Simulation summary

| Formula | Symmetry | System | Functional | Electron affinity [eV] |
|---|---|---|---|---|
| 6H-perovskite Ba$_3$BiRu$_2$O$_9$ | - | (130) surface, top layer half a layer of O, then Ba$_3$BiRu$_2$O$_3$, from the bulk band edges | HSE | 3.1 |
| Ba$_6$Y$_2$W$_3$O$_{18}$ | R$\bar{3}$m | (0001) surface, top layer Ba, then 3 O, from the bulk band edges | HSE | 1.6 |
| Sr$_3$Se$_2$S | Immm | (001) surface, top layer Se, then Sr, from the bulk band edges | r²SCAN+rVV10 | 2.5 |
| Hf$_3$Sn$_2$S$_8$ | C2/m | (100) surface, top layer Sn, then 4 S, from the bulk band edges | r²SCAN | 3.8 |